Simulation summary

According to HSE, a complex of carbon substituting for silicon and carbon substituting for silicon in beta-Si₃N₄ (net spin 0 μB at charge 0 and 1 μB at charge -1, in a metastable form at charge -1) (remark: one charge is never the lowest (negative U); the pair isn't bound at some charges) has an acceptor level (0/-1) above Ev of 3.79 eV and an acceptor level (0/-1) below Ec of 1.97 eV.